Computed values

rutile GeO2, Mg_{Ge} defect, site fraction 1/8 by r2SCAN (remark: doubtful) → substitution energy 2.02 eV
Al3MnZr3Si2 in P-62m, (10-10) slab, 5.7 Å thick film by PBEsol → work function 3.66 eV
ZnC in P6_3/mmc, Ni_{Zn} defect, doped with 25% nickel by HSE06 → density of states within about 0.4 eV of the Fermi level 0.209 states/eV per atom
Al7In4GeP12 in P1, intermediate pair by r2SCANh → computed widest gap near the Fermi level 1.230 eV, computed gap between filled and empty levels 0.801 eV
Bi6AuPtNi2 in Pm by MACE-MPA-0 (machine-learned potential) → shear modulus (Hill average) 17.64 GPa, Young's modulus (Hill average) 47.63 GPa, highest zone-centre vibration of the computed cell 167.6 cm⁻¹, energy of mixing from NiAuBi3 and NiPtBi3 in the P21/m structure 4.545 meV/atom, Poisson's ratio (Hill average) 0.350, longitudinal speed of sound in a polycrystal 2.546 km/s
PdCr3N in R-3m, Sn_{Pd} defect, site fraction 1/7 by PBEsol (remark: not the ground state; doubtful) → substitution energy -0.22 eV
Ta2WAlC2 in P3m1, Zr substituting for Ta (site 3 of 4), 1 in 16 by HSE06 (remark: doubtful: it includes the strain energy of another functional's geometry) → substitution energy -0.77 eV
CdGeTeO6 in P312 by MACE-MPA-0 (machine-learned potential) → lowest optical phonon at the zone centre (negative if imaginary) 118.2 cm⁻¹